DFT results

Calculations on beta-dichromium nitride (+2% uniaxial strain along [1-100]) with PET-OMat-S (machine-learned potential) yield an energy relative to the unstrained cell of 2.790 meV/atom and a uniaxial stress, positive in tension of 4.580 GPa.

Calculations on GaInAl2N4 [C2/m] (-1.5% uniaxial strain along [001]) with r2SCAN yield an energy relative to the unstrained cell of 2.794 meV/atom and a uniaxial stress, positive in tension of -6.042 GPa.

Calculations on YWAs3 [P2_1/m] (-1% biaxial strain in the (001) plane) with r2SCAN yield an energy relative to the unstrained cell of 1.393 meV/atom and a mean in-plane stress, positive in tension of -0.692 GPa.

With SevenNet-l3i5 (machine-learned potential), we obtain for NiCo6Ge [P-6m2] (-0.75% biaxial strain in the (0001) plane) an energy relative to the unstrained cell of 1.368 meV/atom and a mean in-plane stress, positive in tension of -2.635 GPa.